Compound, System, Theory, Remark, "Log10 of the reaction probability per collision from the gas (300 °C, if the layer doesn't block it)"
reaction Ru(cod)(CO)3* → Ru(CO)3* + cod* on Ru(0001) precovered with 7.5 O per nm², "1.59 nm² cell, cod: 1,5-cyclooctadiene", harmonic transition-state theory on rev-vdW-DF2, "this method missed its lab check on clean surfaces' barriers; the barrier may be far too high, as the path may not begin at the reactant's lowest pose; only an estimate, as no saddle converged; may be too fast, as any rise to the separated fragments isn't counted", 0.0